[r2SCAN+rVV10] K2PuSbTe4 (P2/m): saturation magnetisation μ_0M_s = 0.20 T
[r2SCAN+U] tetragonal NbO₆Sr₂V (#87): nearest-neighbour bond length d(Nb–O) = 1.98 angstrom, nearest-neighbour bond length d(V–O) = 1.98 angstrom, nearest-neighbour bond length d(Sr–O) = 2.63 angstrom
[r2SCAN meta-GGA] cubic CoNiScSn (#216): saturation magnetisation μ_0M_s = 0.38 T, spin polarisation P(EF) = 48 %
[r2SCAN meta-GGA] tetragonal HKNa₂O₂ (#107): hole effective mass in the ab plane = 3.1 m_e
[r2SCAN meta-GGA] cubic Ba₆O₈Po (#225): average net Bader charge per Ba atom = 1.52 e, average net Bader charge per Po atom = 2.22 e, average net Bader charge per O atom = -1.41 e
[r2SCAN+rVV10] NaZnInCl4 (P21/m): nearest-neighbour bond length d(Zn–Cl) = 2.25 angstrom, nearest-neighbour bond length d(Na–Cl) = 2.77 angstrom, nearest-neighbour bond length d(In–Cl) = 2.97 angstrom
[r2SCAN+rVV10] rhombohedral As₂Ba₄I (#166): net spin magnetisation including spin-orbit coupling = 0.76 μB per formula unit
[r2SCAN meta-GGA] rhombohedral Au₂Ca₄Ge (#166): Ca 3d projected DOS at the Fermi level (states/eV per Ca atom) = 0.25, Au 5d projected DOS at the Fermi level (states/eV per Au atom) = 0.032, Ge 4s projected DOS at the Fermi level (states/eV per Ge atom) = 0.029, Ge 4p projected DOS at the Fermi level (states/eV per Ge atom) = 0.22
[r2SCAN meta-GGA] Nb5Ru10ZnB4 (P4/m): G-modulus = 145 GPa, modulus of elasticity = 371 GPa, Poisson's ratio σ = 0.28, crystal density = 10.1 g cm⁻³, bulk modulus (K) = 278 GPa, elastic anisotropy (universal index) = 0.02
[r2SCAN + spin-orbit coupling] trigonal MgNpO₆Sc (#163): SOC-corrected r2SCAN band gap = 0.95 eV
[r2SCAN meta-GGA] triclinic LaNbO₆Te (#2): conduction-band effective mass 24° off the ac-plane normal = 3.6 m_e, effective mass of electrons at an angle of 5° to the crystallographic c axis = 7.3 m_e, electron mass 26° off the a-axis = 9.6 m_e
[r2SCAN meta-GGA] Tb5O4(SeO3)2Cl3 (C2/m): average net Bader charge per Tb atom = 2.22 e, average net Bader charge per Se atom = 2.13 e, average net Bader charge per Cl atom = -0.77 e, average net Bader charge per O atom = -1.30 e
[r2SCAN meta-GGA] monoclinic Pd₄PtZr₂ (#12): V/N = 17 Å³ per atom
[r2SCAN+rVV10] BiGaTe (Cm): V/N = 35 Å³ per atom
[r2SCAN shifted to the HSE06 gap] cubic Ba₄O₁₉Sb₆ (#197): static refractive index n(0) = 1.86, optical dielectric constant = 3.47, 589 nm refractive index = 1.89, Abbe number Vd = 37, direct absorption edge (α = 1 μm⁻¹) = 4.31 eV, calculated blueshift of the absorption onset from the bandgap = 1.53 eV
[r2SCAN meta-GGA] NbV2Ru (Fm-3m): absorptive part of the interband relative permittivity at 3 eV = 19, absorptive part of the interband relative permittivity at 5 eV = 13
[r2SCAN meta-GGA] monoclinic Cr₄Ga₃N₃Sc₂ (#15): V/N = 13 Å³ per atom
[r2SCAN+rVV10] trigonal AgBr₈Ga₂Rb (#147): ⟨V_Bader⟩(Rb) = 31.1 Å^3, ⟨V_Bader⟩(Ag) = 19.9 Å^3, ⟨V_Bader⟩(Ga) = 12.8 Å^3, ⟨V_Bader⟩(Br) = 36.9 Å^3
[r2SCAN+rVV10] C11H16N2O4S (P21): ⟨V_Bader⟩(C) = 8.0 Å^3, ⟨V_Bader⟩(H) = 5.8 Å^3, ⟨V_Bader⟩(O) = 17.4 Å^3, ⟨V_Bader⟩(N) = 14.9 Å^3, ⟨V_Bader⟩(S) = 27.4 Å^3
[r2SCAN meta-GGA] tetragonal FeRh₆Zn (#123): nearest-neighbour bond length d(Fe–Rh) = 2.66 angstrom, shortest Rh–Rh distance = 2.66 angstrom, nearest-neighbour bond length d(Rh–Zn) = 2.68 angstrom
[r2SCAN meta-GGA] cubic BRh₆Ti₂ (#225): Vzz at the Ti nucleus = 0.00 ×10²¹ V/m², Vzz at the Rh nucleus = -3.06 ×10²¹ V/m², EFG asymmetry parameter η at the Rh site = 0.00, Vzz at the B nucleus = 0.00 ×10²¹ V/m²
[r2SCAN meta-GGA] trigonal Ag₂GdO₄Tm (#164) (remark: 4f levels left out): calculated lowest direct bandgap = 2.84 eV
[r2SCAN + spin-orbit coupling] cubic FeGeMnTa (#216): energy separation between the VBM and the split-off band = 0.063 eV, valence-band spin-splitting energy = 0.00 meV, conduction-electron spin splitting = 0.00 meV
[r2SCAN meta-GGA] hexagonal Ga₃Ge₂MnZr₃ (#189): Vzz at the Ge nucleus = -7.23 ×10²¹ V/m², EFG asymmetry parameter η at the Ge site = 0.02, absolute value of the nuclear quadrupole coupling constant of germanium = 34.2 MHz, max. NQR freq. (Ge) = 5.71 MHz
[r2SCAN+rVV10] orthorhombic Br₂ClTl₃ (#71): energy above hull (E_hull) = 38 meV atom⁻¹, cohesive energy = 2.89 eV/atom, crystal density = 6.45 g cm⁻³, heat of formation with spin-orbit effects included = -0.918 eV/atom
[HSE06 hybrid DFT] monoclinic Al(HPO₄)(H₂PO₄)·H₂O (#14): calculated energy gap = 7.7 eV
[r2SCAN meta-GGA] tetragonal Rh₆SnTc (#123): calculated band gap with SOC = 0.00 eV
[r2SCAN+rVV10] TlScGeBr6 (P312): formation energy per atom = -1.3 eV/atom
[r2SCAN meta-GGA] monoclinic Au₅Ca₁₂N₂ (#12): average net Bader charge per Ca atom = 1.31 e, average net Bader charge per Au atom = -2.31 e, average net Bader charge per N atom = -2.12 e
[r2SCAN meta-GGA] tetragonal Ga₂Pd₂Sr (#139): stiffness coefficient c11 = 109 GPa, stiffness coefficient c12 = 60.1 GPa, stiffness coefficient c13 = 72.2 GPa, stiffness coefficient c33 = 102 GPa, stiffness coefficient c44 = 30.1 GPa, stiffness coefficient c66 = 7.4 GPa
[r2SCAN meta-GGA] cubic Co₄PdTa (#216): V/N = 12 Å³ per atom
[r2SCAN meta-GGA] tetragonal Pd₆SnY (#123): N(EF) = 0.21 per eV per atom